| Compound | Space group | System | Functional | Remark | Result | measured |
|---|---|---|---|---|---|---|
| titanium(IV) sulfide | #71 | - | GGA-PBE | - | ΔEf -1.15 eV per atom | TiS2 (A (low-temperature solid), P-3m1): formation enthalpy -407.1 kJ/mol (298 K) |
| Ga3Ni4Ge | #146 | - | r²SCAN | - | mass density 8.73 g/cm^3; crystal binding energy relative to isolated atoms 4.23 eV per atom; total density of states (TDOS) at EF 0.243 per eV per atom | - |
| Be2CuNi(110) slab | #225 | - | RPBE | - | RPBE adsorption energy of Cl -0.98 eV; adsorption energy of OH calculated with the RPBE functional -0.58 eV; difference in adsorption energy (Cl minus OH) calculated with the RPBE functional -0.40 eV | - |
| CuBS2(110) slab | #122 | - | r²SCAN+rVV10 | - | surface energy σ 0.56 J m⁻² | - |
| ZnS2O6F2 | #82 | - | r²SCAN | - | mass density 2.44 g/cm^3; E_hull (compound itself excluded from the hull) 58 meV per atom; crystal binding energy relative to isolated atoms 3.97 eV per atom | - |
| Al4Pt4Cs(100) slab | #87 | - | r²SCAN | - | surface energy σ 0.67 J m⁻² | - |
| SnZnF4 | #2 | - | HSE | - | calculated bandgap energy 4.27 eV | - |
| Ti3AlNd3O12 | #1 | - | HSE | 4f levels left out | calculated bandgap energy 3.92 eV | - |
| Pd2RbAs2 | #139 | - | r²SCAN | - | mean atomic volume 24.2 Å³ per atom | - |
| TiN(001) + 1 Cl + 2 O − 1 N (structure 650104) | - | - | PBEsol | - | E − E_start 2.22 eV | - |
| GeVSe | #129 | treated as non-magnetic | r²SCAN | - | mean atomic volume 16.0 Å³ per atom | - |
| RhMgSb | #62 | - | r²SCAN | - | ΔEf -0.52 eV per atom | - |